Computed values

RuPdZnSn (Pmmm, #47) by r²SCAN → mean Ru Bader volume 17.5 Å³, mean Pd Bader volume 17.0 Å³, mean Zn Bader volume 11.6 Å³, mean Sn Bader volume 15.4 Å³
CaAg₃F₆ (Cmmm, #65) by r²SCAN → electron effective mass along b 10 m0, electron effective mass along a 11 m0
Pb₂PtO₆ (Pnnm, #58) by r²SCAN → mh* (∥ a) 2.6 m0, hole effective mass along the b axis 2.8 m0, mh* along c 4.3 m0
MgHfPt2 (Cmcm) by r²SCAN → reflectance at a wavelength of 450 nm 34 %, reflectance at a wavelength of 550 nm 56 %, reflectance at a wavelength of 633 nm 68 %, reflectance at a wavelength of 650 nm 70 %